Computed values

Sr$_3$Mn$_2$O$_8$ (R$\bar{3}$m) was studied in PBEsol, where its elastic constant C33 equals 199.8 GPa, its elastic constant C44 equals 36.69 GPa, its highest zone-centre vibration of the computed cell equals 863.0 cm⁻¹, its largest spin moment on one atom equals 1.439 μB, its Poisson's ratio (Hill average) equals 0.315 and its longitudinal speed of sound in a polycrystal equals 5.446 km/s.
Within PBEsol, Al$_2$SbBi (P$\bar{4}$m2) is found to have an elastic constant C33 of 71.93 GPa, an elastic constant C44 of 33.00 GPa, a Poisson's ratio (Hill average) of 0.274, a longitudinal speed of sound in a polycrystal of 3.981 km/s, a transverse speed of sound in a polycrystal of 2.222 km/s and an elastic Debye temperature of 235.4 K.
Within PBEsol, ScNiMg (P-62m) is found to have an elastic constant C33 of 95.98 GPa, an elastic constant C44 of 33.05 GPa, a Poisson's ratio (Hill average) of 0.410, a longitudinal speed of sound in a polycrystal of 5.040 km/s, a transverse speed of sound in a polycrystal of 1.970 km/s and an elastic Debye temperature of 257.8 K.
Sc$_2$N (P6$_3$mc) was studied in PBEsol, where its elastic constant C33 equals 193.1 GPa, its elastic constant C44 equals 28.08 GPa, its Drude plasma energy (mean over directions) equals 2.977 eV, its Drude plasma energy (in the basal plane) equals 3.297 eV, its Drude plasma energy (along c) equals 2.204 eV and its resistivity times mean free path, ρλ (mean over directions) equals 15.10 10⁻¹⁶ Ω m².
Hf4ZnInN2 (P-6m2) was studied in PBEsol, where its elastic constant C33 equals 246.3 GPa, its elastic constant C44 equals 104.4 GPa, its Poisson's ratio (Hill average) equals 0.242, its longitudinal speed of sound in a polycrystal equals 4.859 km/s, its transverse speed of sound in a polycrystal equals 2.837 km/s and its elastic Debye temperature equals 373.1 K.
Within GFN1-xTB (tight binding), ZrMoS$_4$ (R3m) (remark: doubtful: it relaxed to a cell whose proportions differ from the given one's by over 8%) is found to have an elastic constant C33 of 71.26 GPa, an elastic constant C44 of 7.17 GPa and a Poisson's ratio (Hill average) of 0.330.
Within PBEsol, Y$_2$Cu$_3$Zn (R$\bar{3}$m) is found to have an elastic constant C33 of 145.2 GPa, an elastic constant C44 of 34.37 GPa, a Drude plasma energy (mean over directions) of 4.402 eV, a Drude plasma energy (in the basal plane) of 4.390 eV, a Drude plasma energy (along c) of 4.427 eV and a resistivity times mean free path, ρλ (mean over directions) of 11.51 10⁻¹⁶ Ω m².
Sr$_2$Sc (I4/mmm) was studied in PBEsol, where its elastic constant C33 equals 19.45 GPa, its elastic constant C44 equals 18.59 GPa, its resistivity times mean free path, ρλ (mean over directions) equals 29.06 10⁻¹⁶ Ω m², its resistivity times mean free path, ρλ (in the basal plane) equals 23.39 10⁻¹⁶ Ω m², its resistivity times mean free path, ρλ (along c) equals 56.35 10⁻¹⁶ Ω m² and its Poisson's ratio (Hill average) equals 0.259.
PbGeSi$_3$ (R3m) was studied in PBEsol, where its elastic constant C33 equals 119.0 GPa, its elastic constant C44 equals 32.08 GPa, its Poisson's ratio (Hill average) equals 0.280, its longitudinal speed of sound in a polycrystal equals 4.610 km/s, its transverse speed of sound in a polycrystal equals 2.547 km/s and its elastic Debye temperature equals 293.1 K.
Within PBEsol, Ag2ZnSiSe4 (I-4) is found to have an elastic constant C33 of 71.15 GPa, an elastic constant C44 of 20.56 GPa, a Poisson's ratio (Hill average) of 0.371, a longitudinal speed of sound in a polycrystal of 3.921 km/s, a transverse speed of sound in a polycrystal of 1.777 km/s and an elastic Debye temperature of 208.3 K.
MgYAu$_2$Cd$_2$ (P$\bar{3}$m1) was studied in PBEsol, where its elastic constant C33 equals 100.6 GPa, its elastic constant C44 equals 18.36 GPa, its Poisson's ratio (Hill average) equals 0.382, its longitudinal speed of sound in a polycrystal equals 3.388 km/s, its transverse speed of sound in a polycrystal equals 1.481 km/s and its elastic Debye temperature equals 181.8 K.
WNbS$_2$Se$_2$ (P$\bar{6}$m2) was studied in rVV10, where its elastic constant C33 equals 58.44 GPa, its elastic constant C44 equals 10.21 GPa and its Poisson's ratio (Hill average) equals 0.274.
SrPd$_2$In (P6$_3$/mmc) was studied in PBEsol, where its elastic constant C33 equals 52.85 GPa, its elastic constant C44 equals 17.98 GPa, its Poisson's ratio (Hill average) equals 0.278, its longitudinal speed of sound in a polycrystal equals 3.336 km/s, its transverse speed of sound in a polycrystal equals 1.850 km/s and its elastic Debye temperature equals 215.9 K.
Within PBEsol, Li2ScO2F (P-3m1) is found to have an elastic constant C33 of 145.9 GPa, an elastic constant C44 of 42.05 GPa, a Poisson's ratio (Hill average) of 0.244, a longitudinal speed of sound in a polycrystal of 7.492 km/s, a transverse speed of sound in a polycrystal of 4.361 km/s and an elastic Debye temperature of 678.6 K.
Zr$_2$V$_3$Ir (R$\bar{3}$m) was studied in PBEsol, where its elastic constant C33 equals 302.4 GPa, its elastic constant C44 equals 77.85 GPa, its Drude plasma energy (mean over directions) equals 3.215 eV, its Drude plasma energy (in the basal plane) equals 3.122 eV, its Drude plasma energy (along c) equals 3.392 eV and its resistivity times mean free path, ρλ (mean over directions) equals 17.92 10⁻¹⁶ Ω m².
Within PBEsol, LuNiSiN (P4/nmm) is found to have an elastic constant C33 of 348.0 GPa, an elastic constant C44 of 103.3 GPa, a Poisson's ratio (Hill average) of 0.298, a longitudinal speed of sound in a polycrystal of 5.543 km/s, a transverse speed of sound in a polycrystal of 2.973 km/s and an elastic Debye temperature of 423.1 K.
HfPtSi (P6$_3$mc) was studied in PBEsol, where its elastic constant C33 equals 229.8 GPa, its elastic constant C44 equals 90.36 GPa, its Drude plasma energy (in the basal plane) equals 2.698 eV, its resistivity times mean free path, ρλ (mean over directions) equals 39.01 10⁻¹⁶ Ω m², its resistivity times mean free path, ρλ (in the basal plane) equals 36.73 10⁻¹⁶ Ω m² and its Poisson's ratio (Hill average) equals 0.306.
Within PBEsol, Y$_4$Ga$_2$N (I4/mmm) is found to have an elastic constant C33 of 127.9 GPa, an elastic constant C44 of 17.68 GPa, a Poisson's ratio (Hill average) of 0.301, a longitudinal speed of sound in a polycrystal of 4.858 km/s, a transverse speed of sound in a polycrystal of 2.593 km/s and an elastic Debye temperature of 305.2 K.
Sc$_2$Pd$_4$ZnGa (P4/mmm) was studied in PBEsol, where its elastic constant C33 equals 155.0 GPa, its elastic constant C44 equals 64.10 GPa, its Poisson's ratio (Hill average) equals 0.398, its longitudinal speed of sound in a polycrystal equals 4.611 km/s, its transverse speed of sound in a polycrystal equals 1.901 km/s and its elastic Debye temperature equals 256.9 K.
BeOsGe (I4mm) was studied in PBEsol, where its elastic constant C33 equals 470.5 GPa, its elastic constant C44 equals 187.1 GPa, its Poisson's ratio (Hill average) equals 0.203, its longitudinal speed of sound in a polycrystal equals 6.037 km/s, its transverse speed of sound in a polycrystal equals 3.686 km/s and its elastic Debye temperature equals 529.1 K.
Within PBEsol, Ti$_2$Nb$_2$N$_3$ (I4/mmm) is found to have an elastic constant C33 of 580.5 GPa, an elastic constant C44 of 136.0 GPa, a Poisson's ratio (Hill average) of 0.255, a longitudinal speed of sound in a polycrystal of 8.446 km/s, a transverse speed of sound in a polycrystal of 4.847 km/s and an elastic Debye temperature of 718.1 K.
Within PBEsol, TiRu$_2$RhAl$_2$ (P4mm) is found to have an elastic constant C33 of 380.9 GPa, an elastic constant C44 of 103.6 GPa, a Drude plasma energy (mean over directions) of 4.609 eV, a Drude plasma energy (in the basal plane) of 4.606 eV, a Drude plasma energy (along c) of 4.617 eV and a resistivity times mean free path, ρλ (mean over directions) of 14.02 10⁻¹⁶ Ω m².
Within PBEsol, WC-type ZrSe (P$\bar{6}$m2) is found to have an elastic constant C33 of 253.7 GPa, an elastic constant C44 of 132.4 GPa, a Poisson's ratio (Hill average) of 0.247, a longitudinal speed of sound in a polycrystal of 5.727 km/s, a transverse speed of sound in a polycrystal of 3.320 km/s and an elastic Debye temperature of 407.8 K.
VMo$_3$N$_4$ (P$\bar{3}$m1) was studied in HSE06, where its elastic constant C33 equals 843.7 GPa, its elastic constant C44 equals 269.3 GPa, its Poisson's ratio (Hill average) equals 0.227, its longitudinal speed of sound in a polycrystal equals 9.179 km/s, its transverse speed of sound in a polycrystal equals 5.455 km/s and its elastic Debye temperature equals 850.5 K.